Computed values

In experiments on V3O7 (C2/c), the density is 3.58 g/cm³. When V3O7 in P2_1/m, monoclinic is calculated with r2SCAN+U, the theoretical density is 2.88 g/cm³.